When SiH3N(CH3)2 on Si-terminated Mo3Si(110) with 3.7 preadsorbed N(CH3)2 per nm² (1.35 nm² cell) is calculated with rev-vdW-DF2 (remark: the layer rearranges into a higher form than its reference, and a lower one may exist; the search may have missed a lower arrangement of the layer), the shortest bond from adsorbate Si to surface Mo is 2.60 Å, the shortest bond from adsorbate Si to surface Si is 2.69 Å, the shortest bond from adsorbate H to surface Mo is 1.81 Å, the C-N bond length within the adsorbate is 1.46 Å, the N-Si bond length within the adsorbate is 1.77 Å and the longest Si-H bond length within the adsorbate is 1.72 Å.